Calculations on the (0001) surface of hexagonal SrY4Si3O13 (space group P6_3, no. 173) with r²SCAN yield a specific surface energy of 1.07 J/m².
With r²SCAN, we obtain for the (110) surface of monoclinic BiSbO3 (space group P2_1/c, no. 14) a specific surface energy of 0.18 J/m².
Calculations on the (11-21) surface of hexagonal Ru5Si (space group P-62m, no. 189) with r²SCAN yield a specific surface energy of 2.51 J/m².
Calculations on the (210) surface of spinel CdAl2S4 with r²SCAN yield a specific surface energy of 0.68 J/m².
With r²SCAN+rVV10, we obtain for the (310) surface of tetragonal In4PbBi3 (space group I4/mcm, no. 140) a specific surface energy of 0.50 J/m².
Calculations on the (10-11) surface of Li4BaAs2 (space group R-3m) with r²SCAN+rVV10 yield a specific surface energy of 0.61 J/m².
With r²SCAN, we obtain for the (3-2-12) surface of rhombohedral Zr2BeB3 (space group R-3, no. 148) a specific surface energy of 2.96 J/m².
Calculations on the (110) surface of tetragonal PbGeO4 (space group I4_1/a, no. 88) with r²SCAN yield a specific surface energy of 0.94 J/m².
Calculations on the (110) surface of BaSnS3 (space group Pnma) with r²SCAN+rVV10 yield a specific surface energy of 0.58 J/m².
Calculations on the (10-2) surface of monoclinic Hg2Zn2Se3S (space group C2, no. 5) with r²SCAN+rVV10 yield a specific surface energy of 0.43 J/m².
Calculations on the (10-2) surface of Cu2HfI6 (space group P21/c) with r²SCAN+rVV10 yield a specific surface energy of 0.23 J/m².
Calculations on the (331) surface of PtCu7 (space group Fm-3m) with r²SCAN yield a specific surface energy of 1.84 J/m².
Calculations on the (01-12) surface of rhombohedral AcB2C (space group R-3m, no. 166) with r²SCAN yield a specific surface energy of 0.92 J/m².
Calculations on the (10-4) surface of NaCa3AlAs2Se2 (space group C2/c) with r²SCAN+rVV10 yield a specific surface energy of 0.61 J/m².
Calculations on the (100) surface of Sr3BeO4 (space group Pbcm) with r²SCAN+rVV10 yield a specific surface energy of 0.56 J/m².
With r²SCAN, we obtain for the (111) surface of Eu2HoTaO6 (space group P21/c) a specific surface energy of 1.29 J/m².
Calculations on the (110) surface of CuAlSi2N4 (space group Pc) with r²SCAN (remark: may be polar) yield a specific surface energy of 2.11 J/m².
With r²SCAN, we obtain for the (211) surface of orthorhombic TlBa4In3O10 (space group Pma2, no. 28) a specific surface energy of 0.99 J/m².
Calculations on the (103) surface of ScPd2 (space group I4/mmm) with r²SCAN yield a specific surface energy of 1.40 J/m².
With r²SCAN, we obtain for the (210) surface of orthorhombic ZrAs2 (space group Pnma, no. 62) a specific surface energy of 0.98 J/m².
With r²SCAN+rVV10, we obtain for the (010) surface of monoclinic K3SbO4 (space group P2/c, no. 13) a specific surface energy of 0.47 J/m².
Calculations on the (001) surface of triclinic Rh2Ge3Te3 (space group P-1, no. 2) with r²SCAN+rVV10 yield a specific surface energy of 0.60 J/m².
With r²SCAN, we obtain for the (211) surface of orthorhombic RuSbTe (space group Pnma, no. 62) (remark: perhaps lowered by a distortion) a specific surface energy of 0.70 J/m².
Calculations on the (211) surface of HfO2 (space group Pbca) with r²SCAN yield a specific surface energy of 1.38 J/m².